First-principles data

Co2MgZr3 in P4/mmm, no. 123 by PET-OMat-S (machine-learned potential) (remark: without LO-TO splitting) → highest zone-center phonon frequency 239 cm-1
YTaGe in P4/nmm by SevenNet-0 (machine-learned potential) (remark: without LO-TO splitting) → highest zone-center phonon frequency 165 cm-1
MnV2S6 in C2/m by rVV10 (remark: without LO-TO splitting) → highest zone-center phonon frequency 428 cm-1
AuCa6Pt5 in Immm, no. 71 by MACE-MPA-0 (machine-learned potential) (remark: without LO-TO splitting) → highest zone-center phonon frequency 220 cm-1
CoGe2Ti2 in P4/mbm, no. 127 by PET-OMat-S (machine-learned potential) (remark: without LO-TO splitting) → highest zone-center phonon frequency 317 cm-1
Al3Rh in P6_3/mmc, no. 194 by PET-MAD-S 1.6 (machine-learned potential) (remark: without LO-TO splitting) → highest zone-center phonon frequency 383 cm-1
Bi2SbGaTe6 in Pm by rVV10 (remark: without LO-TO splitting) → highest zone-center phonon frequency 158 cm-1
Mg2CdZn2S5 in I-4m2 by MACE-MPA-0 (machine-learned potential) (remark: without LO-TO splitting) → highest zone-center phonon frequency 386 cm-1
MnFe2Ni in P-6m2 by r²SCAN (remark: doubtful; without LO-TO splitting) → highest zone-center phonon frequency 265 cm-1
Zr3RhCo2Ga3 in P-62m by GGA-PBEsol (remark: without LO-TO splitting) → highest zone-center phonon frequency 251 cm-1
Au6CrPd5 in Immm, no. 71 by GGA-PBEsol (remark: not the ground state; without LO-TO splitting) → highest zone-center phonon frequency 202 cm-1
N5TaY4 in I4, no. 79 by GGA-PBEsol (remark: without LO-TO splitting) → highest zone-center phonon frequency 520 cm-1